Calculations on the (11-20) surface of IrAl3 (R-3m, No. 166) (4.3-Å-thick slab) with DFT (PBEsol) yield a surface energy of 1.72 J/m2.

Calculations on the (010) surface of LaTaO4 (lanthanum orthotantalate) (C2/c, No. 15) (5.7-Å-thick slab) with DFT (PBEsol) yield a surface energy of 1.14 J/m2.

Calculations on the (010) surface of CoCuGaAs (Pmn2_1, No. 31) (17.3-Å-thick slab) with DFT (PBEsol) (remark: doubtful: it includes the strain energy of another functional's geometry) yield a surface energy of 1.79 J/m2.

Calculations on the (110) surface of TaW (Pm-3m, No. 221) (9.2-Å-thick slab) with WC (remark: doubtful: it includes the strain energy of another functional's geometry) yield a surface energy of 3.11 J/m2.

Calculations on the (110) surface of zinc blende gallium(III) arsenide (18.4-Å-thick slab) with PBE+D3(BJ) (remark: doubtful: it includes the strain energy of another functional's geometry) yield a surface energy of 0.84 J/m2. Experiment gives the (110) surface of GaAs (F-43m) a surface energy of 0.76 J/m² ((110) face, fracture surface energy).

With vdW-DF2, we obtain for the (100) surface of Cu2Sb (dicopper antimonide) (P4/nmm, No. 129) (9.9-Å-thick slab) (remark: doubtful: it includes the strain energy of another functional's geometry) a surface energy of 0.57 J/m2.

With DFT (PBEsol), we obtain for the (010) surface of Ge3SSeTe (Cm, No. 8) (4.0-Å-thick slab) (remark: doubtful: it includes the strain energy of another functional's geometry) a surface energy of 0.27 J/m2.

With DFT (PBEsol), we obtain for the (110) surface of vacancy-ordered double perovskite cesium hexachlorostannate(IV) (Fm-3m, No. 225) (3.7-Å-thick slab) a surface energy of 0.12 J/m2.

With DFT (PBE), we obtain for the (100) surface of D023 zirconium trialuminide (I4/mmm, No. 139) (8.0-Å-thick slab) a surface energy of 1.69 J/m2.

With DFT (PBEsol), we obtain for the (11-20) surface of CaCdF4 (R-3m, No. 166) (3.8-Å-thick slab) a surface energy of 0.51 J/m2.

With PET-OMAD-S (machine-learned potential), we obtain for the (11-20) surface of Sn2SbBr (P-6m2, No. 187) (4.3-Å-thick slab) a surface energy of 0.32 J/m2.

With rev-vdW-DF2, we obtain for the (100) surface of ordered W0.25Mo0.75C (Imm2, No. 44) (7.2-Å-thick slab) (remark: doubtful: it includes the strain energy of another functional's geometry) a surface energy of 3.95 J/m2.

With PET-OMAD-S (machine-learned potential), we obtain for the (100) surface of TiPtSiGe (Pmn2_1, No. 31) (3.6-Å-thick slab) a surface energy of 1.40 J/m2.

Calculations on the (11-20) surface of Ga3As2Sb (P3m1, No. 156) (4.1-Å-thick slab) with vdW-DF-cx (remark: doubtful: it includes the strain energy of another functional's geometry) yield a surface energy of 0.57 J/m2.

With DFT (PBEsol), we obtain for the (10-10) surface of TiSiC2 (P6_3mc, No. 186) (11.2-Å-thick slab) a surface energy of 2.05 J/m2.

Calculations on the (001) surface of face-centered cubic gold (6.2-Å-thick slab) with MACE-MPA-0 (machine-learned potential) yield a surface energy of 0.87 J/m2. In the lab, Au (Fm-3m) shows a mean surface energy of 1.35 J/m² (solid-vapor interface).